Computed values

Task: estimate the r2SCAN+rVV10 with independent particles and r2SCAN+rVV10's gap result for chalcopyrite CdGeAs2 (I-42d, tetragonal) (geometry: r2SCAN-rVV10).
Answer: ε_inf 15.2
Experiment gives it an electronic permittivity of 12.253 (chalcopyrite, in the basal plane).

Task: estimate the PBE0 result for K2EuGeSe5 (P21/c).
Answer: E_form -1.16 eV/atom